Simulation summary

compound  space group  system  functional  remark  substitutional energy [eV]
hexagonal Y₅Ge₃  No. 193  Pd substituting for Ge (Pd_Ge), 1 of 12 replaced  vdW-DF2  doubtful: it includes the strain energy of another functional's geometry  0.45
AuAl  P-6m2  Ge substituting for Al, 1 in 12  HSE06  -  1.06
Sc3Zn9Al2  C2/m  Zr substituting for Sc (12-fold site), 1 in 6  r2SCAN+rVV10+SOC  doubtful: it includes the strain energy of another functional's geometry  0.28
Ge2MnSe4  R-3m  Fe substituting for Mn, 1 in 4  rVV10  doubtful  0.51
VIr6Rh  P4/mmm  Nb substituting for V, 1 in 4  HSE06  -  -0.37
Pd2Si  P31m  Sc substituting for Pd (4-fold site), 1 in 18  AM05  doubtful: it includes the strain energy of another functional's geometry  0.82
post-titanite CaGe₂O₅  -  Zn substituting for Ge (Zn_Ge) (6-fold site), 1 of 8 replaced  PBEsol  -  4.42
K2Li2ZrTe4  C2  Hf substituting for Zr, 1 in 4  PBEsol  -  0.14
tetragonal TlKTe₂  No. 140  I substituting for Te (I_Te), 1 of 16 replaced  PBEsol+D3(BJ)  doubtful: it includes the strain energy of another functional's geometry  -1.61
triclinic Bi₃Sb₃S₂Te₇  No. 1  I substituting for Te (I_Te) (site 1 of 7), 1 of 14 replaced  HSE06+D3(BJ)  doubtful: it includes the strain energy of another functional's geometry  -0.06
tetragonal Rh₅Sc₂B₂Si  No. 127  Sb substituting for Si (Sb_Si), 1 of 4 replaced  HSE06  -  0.98
zinc metagermanate ilmenite  -  Hf substituting for Zn (Hf_Zn), 1 of 8 replaced  PET-OMAD-S (machine-learned potential)  -  -2.66